First-principles data

| Compound | Symmetry | Method | Result |
|---|---|---|---|
| Cs2NaAuO2 | Ibam, no. 72 | HSE06 hybrid DFT | calculated bandgap 1.57 eV |
| TaO2 | I4_1/amd, no. 141 | r2SCAN+rVV10, from the optical spectrum | plasma frequency of the conduction electrons 5.39 eV |
| Pb3CO5 | Pnma, no. 62 | a learned potential, on a structure that the potential relaxed and DFT didn't | volume of the MLFF-optimized structure without DFT optimization 16.30 Å^3/atom; MLIP formation energy (MLIP-relaxed structure, no DFT relaxation) -1.265 eV/atom; ML-potential decomposition energy (negative if stable, structure relaxed by the potential and not by DFT) 71 meV atom⁻¹ |
| HfZrO4 | P2_12_12, no. 18 | r2SCAN meta-GGA | density 7.47 g cm⁻³; ΔE vs. competing phases 35 meV atom⁻¹; cohesive energy 7.64 eV/atom |
| LuTiNbO6 | Cm | HSE06, of the electrons alone, at long wavelengths | refractive index anisotropy (Δn) 0.157; index of refraction 2.060 |
| LiInS2 | Pna21 | HSE06+D3 | formation enthalpy -1.10 eV/atom |
| Cs2PbS3 | Cmcm, no. 63 | r2SCAN+rVV10 | formation enthalpy -0.92 eV/atom |
| thortveitite-type Mg2P2O7 | - | r2SCAN+rVV10 | formation enthalpy -2.81 eV/atom |
| Ra2TiSnO6 | Fm-3m, no. 225 | r2SCAN meta-GGA | density 8.52 g cm⁻³; ΔE vs. competing phases 4 meV atom⁻¹; cohesive energy 5.62 eV/atom |
| K2Na2BeP2 | R-3m | an independent-particle absorption spectrum (r2SCAN+rVV10, shifted to HSE06's gap) | IPA optical dielectric constant 4.86; polarization-dependent absorption edge shift 0.17 eV; calculated absorption onset offset E_onset − Eg 0.92 eV |
| Sr2CuSbI2 | R3m, no. 160 | r2SCAN+rVV10 | calculated Kane energy at the minimum direct band gap 8.37 eV |
| Sc2Se2S | R-3m | r2SCAN+rVV10 | density 4.06 g cm⁻³; cohesive energy 5.36 eV/atom |
| K3BaSbTe | P-6m2, no. 187 | r2SCAN meta-GGA | density 3.62 g cm⁻³; ΔE vs. competing phases 41 meV atom⁻¹; cohesive energy 2.65 eV/atom |
| Sc2NbSn2B4 | P-6m2, no. 187 | a learned potential, at 300 K with vibrations, on a structure that the potential relaxed and DFT didn't | MLIP atomic volume at 300 K with phonon contributions 13.94 Å^3/atom |
| BaTl4Pb4 | I4/mmm, no. 139 | r2SCAN+rVV10 | net spin moment 0.00 μ_B/atom |
| BaZnH4 | F-43m, no. 216 | r2SCAN meta-GGA | volume 14.7 Å^3/atom |